DFT results

## C$_2$NbV in R-3m
DFT-r2SCAN results
bulk modulus B: 280 GPa

## BiLaSe$_3$ in P2$_1$/m
r²SCAN+rVV10 results
electron density-of-states effective mass: 1.1 m₀
effective density of states for electrons at T = 300 K: 2.9e+19 per cm³
splitting between the lowest and second-lowest conduction bands: 0.37 eV
effective mass (holes): 1.0 m₀
m*$_{DOS}$,h: 2.6 m₀
N$_V$ (300 K): 1e+20 per cm³

## Bi$_5$Ca$_3$ in I-4m2
r²SCAN+rVV10 results
bulk modulus B$_0$: 43 GPa

## AgCu$_2$P$_2$Y in P-3m1
DFT-HSE06 results
calculated band gap: 0.00 eV